DFT results

[DFT-r2SCAN] monolayer GeSe (SnS type), at +4% strain along the zigzag axis with the other axis held, in a form with the cell's two metals shifted opposite ways, on the polar form's lattice (remark: not checked against measurements): energy relative to the polar form = 205.79 meV per 4-atom cell
[DFT (LDA)] monolayer GeS (SnS type), at +4% biaxial strain, in a form with no polar shift, on the polar form's lattice (remark: not checked against measurements): energy relative to the polar form = 175.35 meV per 4-atom cell
[DFT (LDA)] monolayer SnSe (SnS type), at -2% biaxial strain, in a form with no polar shift, on the polar form's lattice (remark: not checked against measurements; it has no polar well): energy relative to the polar form = 0.00 meV per 4-atom cell
[HSE06 on r2SCAN+rVV10 geometries] an SnS-type monolayer of SnTe, at +2% biaxial strain, in a form with no polar shift, on the polar form's lattice (remark: not checked against measurements): energy relative to the polar form = 47.43 meV per 4-atom cell
[DFT (LDA)] 2D SnS (monolayer, SnS prototype), at +4% biaxial strain, in a form with the polar displacement turned along the zigzag axis, on the polar form's lattice (remark: not checked against measurements): energy relative to the polar form = 5.97 meV per 4-atom cell